Simulation summary

crystal; system; method; remark; energy of the initial state relative to the neutral dangling bond alone, H2 in the gas and a hole at the valence edge of 4H-SiC [eV]; energy of the transition state relative to the neutral dangling bond alone, H2 in the gas and a hole at the valence edge of 4H-SiC [eV]; energy of the final state relative to the neutral dangling bond alone, H2 in the gas and a hole at the valence edge of 4H-SiC [eV]
a Si dangling bond (backed by three C) near the interface of SiO2 on 4H-SiC(11-20); 0.8 Å into the 4H-SiC from interface 2, total charge +1, reaction: Si-H + H on an anion → bare Si + H2; r2SCAN; "one path at one site in one model; the H2 is bound to the site; the same calculation in HSE06 missed its lab check"; -1.78; -0.83; -0.97